N12-SX predicts that a (100)-oriented Ba2SbSnP surface (P2_1/m, No. 11) (film 14.7 angstroms in thickness) has a CBM depth below vacuum of 2.21 eV. BEEF-vdW gives Ta2RuAl3 (P63/mmc) a mean density of states in a window of roughly ±0.4 eV centred on EF of 0.655 states/eV per atom. HSE12s gives a (100)-oriented Cu2GeSeTe2 surface (Imm2, No. 44) (film 4.2 angstroms in thickness) a theoretical smallest valence-to-conduction band gap at the same k-point of 1.539 eV. HSE12s predicts that In substituting for Mg in CaMgLaAg (P4mm) (1 in 8) has a mean density of states in a window of roughly ±0.4 eV centred on EF of 0.722 states/eV per atom.